{"formula": "IrCo5", "sg": "Amm2", "xc": "PBE", "remark": "doubtful", "D(E) averaged from about 0.2 eV below to about 0.2 eV above EF [states/eV per atom]": 1.095}
{"formula": "bunsenite (NiO)", "case": "(001) in-plane biaxial strain of +1.5%, no out-of-plane cell relaxation", "xc": "LDA (VWN)", "remark": "not the ground state", "D(E) averaged from about 0.2 eV below to about 0.2 eV above EF [states/eV per atom]": 0.985, "average band velocity magnitude at EF [10⁵ m/s]": 4.030, "maximum atom-resolved spin moment [μ_B]": 0.000, "expt.": "unstrained NiO (Fm-3m): ordered moment 2 μB (for Ni, bulk)"}
{"formula": "ZrNbN2", "sg": "P-6m2", "case": "-3% biaxial strain in the (0001) plane", "xc": "r²SCAN", "D(E) averaged from about 0.2 eV below to about 0.2 eV above EF [states/eV per atom]": 0.307, "average band velocity magnitude at EF [10⁵ m/s]": 4.572, "strain energy [meV per atom]": 43.91, "average in-plane stress (tensile positive) [GPa]": -21.76}
{"formula": "trigonal copper cadmium indium oxide (CuCdInO₃)", "sg": "No. 156", "xc": "r²SCAN", "D(E) averaged from about 0.2 eV below to about 0.2 eV above EF [states/eV per atom]": 0.365}
{"formula": "HfZrTaNb2N5", "sg": "Imm2", "xc": "r²SCAN", "D(E) averaged from about 0.2 eV below to about 0.2 eV above EF [states/eV per atom]": 0.362}
{"formula": "MgGe2TiTe5", "sg": "P3m1", "xc": "LAK", "D(E) averaged from about 0.2 eV below to about 0.2 eV above EF [states/eV per atom]": 0.318, "spin polarization near the Fermi level [%]": 54.46, "maximum atom-resolved spin moment [μ_B]": 0.366}
{"formula": "orthorhombic ordered AlTe₀.₅S₀.₅", "sg": "No. 69", "case": "at 1 GPa", "xc": "r²SCAN", "D(E) averaged from about 0.2 eV below to about 0.2 eV above EF [states/eV per atom]": 0.106}
{"formula": "WMo3", "sg": "C2/m", "case": "-1.5% biaxial strain in the (010) plane, other dimensions held", "xc": "r²SCAN", "D(E) averaged from about 0.2 eV below to about 0.2 eV above EF [states/eV per atom]": 0.511, "strain energy [meV per atom]": 15.61, "average in-plane stress (tensile positive) [GPa]": -10.56}
{"formula": "tetragonal gold cadmium tin oxide (Au₂CdSnO₄)", "sg": "No. 99", "xc": "optB88-vdW", "D(E) averaged from about 0.2 eV below to about 0.2 eV above EF [states/eV per atom]": 0.253}
{"formula": "orthorhombic barium titanium ruthenium oxide (Ba₂TiRuO₆)", "sg": "No. 25", "xc": "PBE", "D(E) averaged from about 0.2 eV below to about 0.2 eV above EF [states/eV per atom]": 0.400, "maximum atom-resolved spin moment [μ_B]": 0.000}
{"formula": "trigonal ordered NiSe₀.₅Te₀.₅", "sg": "No. 164", "xc": "PBE", "remark": "doubtful", "D(E) averaged from about 0.2 eV below to about 0.2 eV above EF [states/eV per atom]": 0.599}
{"formula": "cubic tungsten sulfide (WS₃)", "sg": "No. 221", "xc": "PBEsol", "D(E) averaged from about 0.2 eV below to about 0.2 eV above EF [states/eV per atom]": 0.624, "average band velocity magnitude at EF [10⁵ m/s]": 5.484}
{"formula": "monoclinic PdNi₃Ge₂Si₂", "sg": "No. 6", "case": "at 7.5 GPa", "xc": "PBE", "D(E) averaged from about 0.2 eV below to about 0.2 eV above EF [states/eV per atom]": 0.273}
{"formula": "trigonal Al₃NSb₂", "sg": "No. 156", "xc": "revPBE", "D(E) averaged from about 0.2 eV below to about 0.2 eV above EF [states/eV per atom]": 0.188}
{"formula": "Mn2Fe5Pt", "sg": "Amm2", "xc": "revPBE", "D(E) averaged from about 0.2 eV below to about 0.2 eV above EF [states/eV per atom]": 1.058, "spin polarization near the Fermi level [%]": 29.94, "maximum atom-resolved spin moment [μ_B]": 2.494}
{"formula": "trigonal InBNSb", "sg": "No. 156", "xc": "LDA", "D(E) averaged from about 0.2 eV below to about 0.2 eV above EF [states/eV per atom]": 0.124, "polycrystalline shear modulus in the Voigt-Reuss-Hill approximation [GPa]": 51.11, "polycrystalline Young's modulus (Hill) [GPa]": 131.5, "elastic tensor component C11 [GPa]": 187.3, "elastic tensor component C12 [GPa]": 73.90, "elastic tensor component C13 [GPa]": 38.89}